| Crystal | Symmetry | Functional | Effective mass of holes in the a–b plane [m₀] | Hole effective mass along the c axis [m₀] |
|---|---|---|---|---|
| silver scandium indium sulfide (Ag2ScInS4) | I-4 | r2SCAN | 3.7 | 2.5 |